Calculations on GaAl5N6 (P31m) (-1% biaxial strain in the (11-20) plane) with DFT-PBE yield an out-of-plane strain normal to (11-20) of 0.608 %.